DFT results

Within r2SCAN, MgZr2Fe2 (P4/mbm) is found to have a shear elastic modulus of 43 GPa and an elastic modulus of 112 GPa.

Within r2SCAN, LuRu2Sb (Fm-3m) is found to have a shear elastic modulus of 98.8 GPa and an elastic modulus of 252 GPa.

Cs3ReF8 (I4/mmm) was studied in r2SCAN, where its shear elastic modulus equals 13 GPa and its elastic modulus equals 34 GPa.

Within r2SCAN, Ni3Mo8N12 (C2/m) is found to have a shear elastic modulus of 156 GPa and an elastic modulus of 395 GPa.

WCr3Pt4 (C2/m) was studied in r2SCAN, where its shear elastic modulus equals 79 GPa and its elastic modulus equals 209 GPa.

Within r²SCAN+rVV10, CaY2Te4 (Fd-3m) is found to have a shear elastic modulus of 7 GPa and an elastic modulus of 19 GPa.

Sn3O4 (P42/mbc) was studied in r²SCAN+rVV10, where its shear elastic modulus equals 17 GPa and its elastic modulus equals 48 GPa.

Within r2SCAN, PtCrO4 (I41md) is found to have a shear elastic modulus of 97 GPa and an elastic modulus of 259 GPa.

Within r2SCAN, Nb3Mn20C6 (Fm-3m) is found to have a shear elastic modulus of 92 GPa and an elastic modulus of 226 GPa.

Within r2SCAN, Cr3CAs (Cmcm) is found to have a shear elastic modulus of 82 GPa and an elastic modulus of 197 GPa.

antifluorite Ir2P was studied in r2SCAN, where its shear elastic modulus equals 103 GPa and its elastic modulus equals 278 GPa.

LiVWO6 (P-1) was studied in r²SCAN+rVV10, where its shear elastic modulus equals 45 GPa and its elastic modulus equals 114 GPa.

BaIn2 (Imma) was studied in r2SCAN, where its shear elastic modulus equals 25 GPa and its elastic modulus equals 60 GPa.

ScMn2GaGe (I4mm) was studied in r2SCAN, where its shear elastic modulus equals 42 GPa and its elastic modulus equals 109 GPa.

Within r²SCAN+rVV10, BaSeS2 (P-421m) is found to have a shear elastic modulus of 28 GPa and an elastic modulus of 68 GPa.

Ta11Au2C9 (R3m) was studied in r2SCAN, where its shear elastic modulus equals 146.5 GPa and its elastic modulus equals 374 GPa.